Simulation summary

NiAg₂Cu₄ intermetallic [I4mm], (100) surface, slab thickness = 5.5 Å by r2SCAN (remark: doubtful: the cells may differ in a second way, such as a distortion that only some of them made, so their differences needn't come from the stated change) => surface formation energy 1.56 J/m²
V₂Ni₁₃ intermetallic [P1̄], (100) surface, slab thickness = 8.5 Å by LDA (remark: doubtful: it includes the strain energy of another functional's geometry) => surface formation energy 3.12 J/m²
cesium lithium bismuth bromide (CsLi₂BiBr₆) [R3̄], Ge replacing Bi, 1 out of 4 by r2SCAN+rVV10 => total magnetic moment per cell 1 Bohr magnetons, highest spin magnetic moment among all atomic sites 0.246 Bohr magnetons
Sc₂Cu₂Sn intermetallic [Cmmm], (110) surface, slab thickness = 3.9 Å by LDA (remark: doubtful) => average DOS within approximately ±0.2 eV of the Fermi level 1.086 states/eV per atom
Pd6Ag5Sn [P2/m], neutral Sn-on-Ag antisite (next to 2 Ag, 8 Pd and 2 Sn), 24-atom cell, from the pure elements by HSE06 (remark: doubtful: it includes the strain energy of another functional's geometry) => E_form -1.35 eV
La3Ir3Ga2 [P21/m], neutral Ga-on-Ir antisite (8-fold site), 32-atom cell by r2SCAN => mean radial shift ⟨Δr⟩ of the defect's first neighbours (negative if inward) 0.077 angstrom, maximum displacement of a host atom from its unrelaxed position 0.168 angstrom
In₂Ga₆AsPSb₆ [Imm2] by PBEsol => V/N 28.1 Å³ per atom
sodium zirconium selenide (Na₂ZrSe₃) [C2/m], (010) surface, slab thickness = 6.0 Å by PBEsol => surface formation energy 0.88 J/m²
Pd₄Zn₂GaSn intermetallic [P4/mmm] by OFR2 => average DOS within approximately ±0.4 eV of the Fermi level 0.393 states/eV per atom
ZrNbRu2 [P4/mmm], neutral Nb-on-Ru antisite, 32-atom cell by LDA => average DOS within approximately ±0.4 eV of the Fermi level 0.826 states/eV per atom
K4Cu2SbBi [Amm2], Hg substituting for Cu, 1 in 8 by r2SCAN (remark: doubtful) => ΔE_sub 0.03 eV
MgLu₂Ni₉ intermetallic [R3m] by SevenNet-0 (machine-learned potential) => elastic stiffness coefficient c44 47.37 GPa, highest Γ-point phonon frequency of the simulation cell 322.9 cm^-1, ν_VRH 0.336, aggregate compressional wave velocity VP 4.799 km/s, shear sound speed (polycrystalline) 2.386 km/s, Debye temperature derived from elastic moduli 335.1 K
CdCl2-type nickel dioxide, nanosheet, 3 monolayers by TASK => electron effective mass m* 0.97 mₑ
SrNi2As2O8 [R-3] by PBEsol => highest spin magnetic moment among all atomic sites 1.563 Bohr magnetons
Hg2Zn4S3Se3 [P3m1], Cd substituting for Hg (site 2 of 2), 1 in 8 by r2SCAN => ΔE_sub -1.17 eV
InAl₅N₃P₃ [P3m1] by LDA => average DOS within approximately ±0.4 eV of the Fermi level 0.094 states/eV per atom
Nb9Ni2Pt16 [C2/m], middle pair by HSE06 (remark: doubtful: it includes the strain energy of another functional's geometry) => pair interaction energy E_int (negative values indicate attraction) -0.043 eV
Ta₃Mo intermetallic [C2/m] by HSE06 => average DOS within approximately ±0.2 eV of the Fermi level 0.797 states/eV per atom
Co₂Cu₅ intermetallic [I4/mmm], (110) surface, slab thickness = 8.8 Å by vdW-DF-cx => average DOS within approximately ±0.2 eV of the Fermi level 0.706 states/eV per atom, spin polarization near EF -49.77 %, highest spin magnetic moment among all atomic sites 1.799 Bohr magnetons
BaLaAgS3 [Cmcm], Cl substituting for S (5-fold site), 1 in 18 by PET-OMAD-S (machine-learned potential) => ΔE_sub -0.19 eV
calcium tin sulfide (CaSn₂S₅) [Pmmn], nanosheet, 1L by rVV10 => electron effective mass m* 0.31 mₑ
Zr4CoAg [P4/mcc], (101) surface, 6.2 Å film by GAM (remark: doubtful: it includes the strain energy of another functional's geometry) => surface formation energy 1.90 J/m²
barium magnesium bismuth fluoride (BaMgBiF) [P4/nmm], S replacing F, 1 out of 8 by PBEsol (remark: doubtful) => total magnetic moment per cell 0.950 Bohr magnetons
Cd₂GeSe₄ (101) [I4̄2m], slab thickness = 10.5 Å by HSE06 => theoretical bandgap 2.52 eV